TASK predicts that a Si vacancy near the interface of SiO2 on 4H-SiC(1-100) (2.1 Å into the 4H-SiC from interface 2, at a site bonded to 4 C) (remark: one site in one model; the same calculation in HSE06 missed its lab check) has a transition level above valence band of 4H-SiC (-2/-3) of 2.81 eV.